First-principles data

Crystal, Space group, Case, Theory, Mean outward shift of the defect site's first shell of neighbours [Å], Largest shift of a host atom [Å]
NiPt₃Ca₂Ge₄, #115, "neutral Ni on the Pt site (NiPt) (5-fold site), 30-atom simulation cell", DFT (r2SCAN), -0.132, 0.133
Pt5Cu, Cmmm, "neutral Cu vacancy, 36-atom cell", DFT (r2SCAN), -0.032, 0.039
MgAs₂O₆, #162, "neutral vacancy on the As sublattice (VAs), 27-atom simulation cell", DFT (r2SCAN), 0.108, 0.122
Pt₃Y₂MgGe₄, #115, "neutral vacancy on the Y sublattice (VY), 30-atom simulation cell", DFT (r2SCAN), -0.005, 0.110
LaPt4Zn2Al, R-3m, "neutral Pt-on-La antisite, 32-atom cell", DFT (r2SCAN), -0.056, 0.095
Al₄CuRuW₂, #25, "neutral vacancy on the Al sublattice (VAl) (next to 6 Al, 2 Ru and 4 W), 32-atom simulation cell", DFT (r2SCAN), -0.053, 0.231
Cu₆Ca₂P₅, #139, "neutral vacancy on the P sublattice (VP) (site 1 of 3), 26-atom simulation cell", DFT (r2SCAN), 0.048, 0.160
Pt₂Mo, #63, "neutral vacancy on the Pt sublattice (VPt), 36-atom simulation cell", DFT (r2SCAN), -0.044, 0.100